Calculated properties

monolayer SnTe in the SnS structure, armchair-direction strain of +4%, laterally clamped, geometry optimization from a polar state by HSE06 on r²SCAN+rVV10 geometries (remark: not checked against measurements) → in-plane 2D polarization 294 pC/m, effective charge of a metal atom over its polar displacement 5.7 e